With r2SCAN, we obtain for YAgS2 (space group P3m1) a compression modulus of 66 GPa.

With r²SCAN+rVV10, we obtain for Sn<sub>Bi</sub> in monoclinic SrAgBiSe<sub>3</sub> (space group P2<sub>1</sub>/m) (1 of 4 replaced) a total spin magnetic moment of the cell of 0.921 μ_B and a highest spin moment of any atom of 0.182 μ_B.

Calculations on B<sub>C</sub> (next to 2 W) in orthorhombic YWC<sub>2</sub> (space group Pnma) (1 of 16 replaced) with r2SCAN yield an energy of substitution of 0.63 eV.

Calculations on Nb substituting for Sn in SnSb2Te4 (space group R-3m) (1 in 4) with HISS yield a calculated largest energy gap near the Fermi level of 0.461 eV, a calculated energy gap between occupied and unoccupied states of 0.461 eV, a total spin magnetic moment of the cell of 3 μ_B and a highest spin moment of any atom of 2.240 μ_B.

With PBEsol, we obtain for a neutral Sn-on-Sr antisite in SrSnSeTe (space group Pmm2) (32-atom cell, from the pure elements) a defect formation enthalpy ΔH<sub>f</sub> of 3.20 eV.

With LDA (VWN), we obtain for cubic MoGe (space group P2<sub>1</sub>3) an average DOS within approximately ±0.4 eV of the Fermi level of 0.713 states/eV per atom.

Calculations on Ag substituting for Mg in SrCa2MgAu4 (space group R-3m) (1 in 4) with r2SCAN yield an a-axis lattice constant of 5.005 Å, a lattice constant c of 26.42 Å, an average bond length at the dopant site (8 nearest neighbors) of 3.156 Å and a volumetric strain based on volume per atom of 0.646 %.

As measured, undoped CdS (phase not stated) has a band gap of 2.4 eV (bulk crystal). Calculations on Lu substituting for Cd in rock-salt CdS (space group Fm-3m) (12.5% Lu) with HSE06 yield a calculated largest energy gap near the Fermi level of 1.255 eV and a calculated energy gap between occupied and unoccupied states of 0.000 eV.

Calculations on orthorhombic Cu<sub>2</sub>O<sub>3</sub> (space group Fdd2) with PBEsol yield a calculated energy band gap of 0.15 eV.

With PBEsol, we obtain for Sb<sub>Bi</sub> in cubic PtBiSe (space group P2<sub>1</sub>3) (1 of 8 replaced) an average DOS within approximately ±0.4 eV of the Fermi level of 0.428 states/eV per atom.

Calculations on Fe substituting for Ir in Mg2IrInO6 (space group R3) (1 in 4) with r2SCAN (remark: not the ground state) yield an energy of substitution of -1.45 eV.

Calculations on the (1 1 0) surface plane of orthorhombic Sn<sub>2</sub>OFBr (space group Cmme) (10.3 Å thick) with LDA (remark: doubtful: it includes the strain energy of another functional's geometry) yield a surface energy per unit area of 0.50 J/m2.

With WC, we obtain for trigonal NbW<sub>2</sub> (space group P-3m1) an average DOS within approximately ±0.2 eV of the Fermi level of 0.448 states/eV per atom and an average electron speed at the Fermi level of 7.913 10⁵ m/s.

Calculations on neutral Li<sub>i</sub> in monoclinic MnAt<sub>2</sub> (space group C2/m) (36-atom host supercell) with r2SCAN yield a calculated largest energy gap near the Fermi level of 2.007 eV and a calculated energy gap between occupied and unoccupied states of 0.000 eV.

With r2SCAN, we obtain for the (0 0 1) surface plane of orthorhombic YZr<sub>5</sub>In<sub>6</sub> (space group Immm) (20.0 Å thick) a mean nearest-neighbour distance of 3.109 Å, a slab thickness d between the centres of the outermost atoms of 18.24 Å and a minimum atomic pair distance r<sub>min</sub> of 3.033 Å.

Calculations on orthorhombic GaAl<sub>7</sub>As<sub>8</sub> (space group Pmm2) with HSE06 yield a calculated energy band gap of 2.10 eV.

Calculations on the (001) surface of Rh2MoO6 (space group P42/mnm) (13.5 Å film) with r2SCAN yield a mean nearest-neighbour distance of 1.919 Å, a slab thickness d between the centres of the outermost atoms of 11.89 Å and a minimum atomic pair distance r<sub>min</sub> of 1.800 Å.

Calculations on monoclinic Ge<sub>5</sub>Si<sub>2</sub>C<sub>9</sub> (space group Pm) with PBEsol yield an a-axis lattice constant of 6.002 Å, a length of lattice vector b of 2.774 Å, a lattice constant c of 11.10 Å and a conventional unit cell angle β of 102.6 deg.

Calculations on the (11-20) surface of SrPb2Te3 (space group P-3m1) (4.6 Å film) with r2SCAN yield a calculated minimum direct band gap of 2.389 eV.

With HSE06, we obtain for a 2D sheet of MnSbTe an average DOS within approximately ±0.4 eV of the Fermi level of 0.390 states/eV per atom, a near-E<sub>F</sub> spin polarization of 27.77 % and a highest spin moment of any atom of 3.716 μ_B.

With TM, we obtain for Ta2NbRh2Co7 (space group P4mm) an average DOS within approximately ±0.4 eV of the Fermi level of 0.852 states/eV per atom.

Calculations on the (0 0 1) surface plane of tetragonal Rh<sub>2</sub>ZnIn<sub>5</sub> (space group P4<sub>2</sub>/m) (10.7 Å thick) with PBEsol yield a work function Φ of 4.29 eV.

With HSE06, we obtain for RbK5As2 (space group P3m1) an effective mass of electrons of 0.14 m0.

Calculations on the (0 1 0) surface plane of monoclinic Al<sub>2</sub>NP (space group Cm) (8.7 Å thick) with r2SCAN yield a surface energy per unit area of 0.98 J/m2.

With rVV10, we obtain for monoclinic BiSb<sub>3</sub>S<sub>2</sub>Se<sub>4</sub> (space group Pm) a compression modulus of 36 GPa.

Calculations on neutral V<sub>Co</sub> (site 1 of 2) in tetragonal IrCo<sub>2</sub>Ni (space group I-4m2) (supercell size: 32 atoms, reference: pure elements) with PET-OMat-S (machine-learned potential) yield a defect formation enthalpy ΔH<sub>f</sub> of 1.74 eV.

Calculations on the (100) surface of CaCo2Si2N (space group I4/mmm) (7.4 Å film) with HSE06 yield a work function Φ of 4.27 eV.

With OFR2, we obtain for neutral V<sub>Hf</sub> in tetragonal Hf<sub>4</sub>InGa (space group P4/mcc) (supercell size: 24 atoms, reference: pure elements) (remark: doubtful: it includes the strain energy of another functional's geometry) a defect formation enthalpy ΔH<sub>f</sub> of 2.94 eV.

Calculations on the (1 0 0) surface plane of orthorhombic SnGeO<sub>4</sub> (space group Pmmm) (7.6 Å thick) with HSE06 yield a calculated minimum direct band gap of 2.105 eV.

Calculations on orthorhombic TiVMo<sub>2</sub>Pd<sub>2</sub> (space group Imma) with HSE06 yield a calculated energy band gap of 0.00 eV.

Calculations on neutral P<sub>In</sub> (site 4 of 4) in orthorhombic In<sub>7</sub>NP<sub>6</sub> (space group Imm2) (28-atom host supercell) with r2SCAN yield an average displacement of first-nearest-neighbor atoms away from the defect site of -0.029 Å and a maximum atomic displacement in the host lattice of 0.699 Å.

With r2SCAN, we obtain for substitutional Bi on the Ir site in rhombohedral Ca₄IrO₆ (space group R3̄c, rhombohedral) (1 out of 4) an a-axis lattice constant of 9.401 Å, a lattice constant c of 11.23 Å, an average bond length at the dopant site (6 nearest neighbors) of 2.095 Å and a volumetric strain based on volume per atom of 2.566 %.